DFT results

Ba2Rh3Au (space group R-3m, rhombohedral) | r²SCAN+rVV10 | heat of formation: -0.3 eV/atom
PaHfPt4 (space group I4mm, tetragonal) | r2SCAN meta-GGA | heat of formation: -1.2 eV/atom
CaMg2Pt2 (space group I4/mmm, tetragonal) | r2SCAN meta-GGA | heat of formation: -0.8 eV/atom
LiIrS2 (space group Fd-3m, cubic) | r2SCAN meta-GGA | heat of formation: -0.8 eV/atom
PbCuScS3 (space group P2_1/m, monoclinic) | r2SCAN meta-GGA | heat of formation: -1.2 eV/atom
AgAsS (space group Pnma) | r²SCAN+D4 | heat of formation: -0.1 eV/atom
LaRhP (space group P6_3/mmc, hexagonal) | DFT (PBE) | heat of formation: -1.3 eV/atom
TiNbTlC (space group P-6m2) | DFT (PBEsol) | heat of formation: -0.6 eV/atom
Rb2InAlF6 (space group P-1) | r²SCAN+rVV10 | heat of formation: -3.2 eV/atom
KLiZn2Bi2 (space group P-3m1, trigonal) | r2SCAN meta-GGA | heat of formation: -0.3 eV/atom
ordered GaAs0.75P0.25 (space group P-43m, cubic) | r²SCAN+rVV10 | heat of formation: -0.5 eV/atom
MgPt2Si (space group P-6m2) | r2SCAN meta-GGA | heat of formation: -0.6 eV/atom
YAlSi (space group Cmcm, orthorhombic) | optB86b-vdW | heat of formation: -0.7 eV/atom
La2CuFeO6 (space group Fm-3m, cubic) | r²SCAN+U | heat of formation: -2.6 eV/atom
PbNb3S6 (space group P6_3/mcm, hexagonal) | r2SCAN meta-GGA | heat of formation: -1.2 eV/atom
Pt4Zn2Si (space group P4/mmm, tetragonal) | r2SCAN meta-GGA | heat of formation: -0.6 eV/atom
Lu5YPd4 (space group P4/mmm) | r2SCAN meta-GGA | heat of formation: -0.7 eV/atom
Be(N3)Cl (space group P-6, hexagonal) | r²SCAN+rVV10 | heat of formation: -0.4 eV/atom
TiPN3 (space group Pmc2_1, orthorhombic) | r2SCAN meta-GGA | heat of formation: -1.0 eV/atom
InI (indium monoiodide) (space group Cmcm, orthorhombic) | r²SCAN+rVV10 | heat of formation: -0.5 eV/atom [expt.: formation enthalpy -116.3 kJ/mol (298 K)]
CsCaH3 (space group P63/mmc) | r2SCAN meta-GGA | heat of formation: -0.4 eV/atom
NaVO2F2 (space group P2_1, monoclinic) | r2SCAN meta-GGA | heat of formation: -2.8 eV/atom
AgO (argentic oxide) (space group Pm-3m, cubic) | r2SCAN meta-GGA | heat of formation: 0.1 eV/atom [expt.: Ag2O2 (P21/c): formation enthalpy -5.8 kcal/mol, or -0.0629 eV/atom (298 K)]
SeIBr2 (space group Imm2) | r2SCAN meta-GGA | heat of formation: 0.0 eV/atom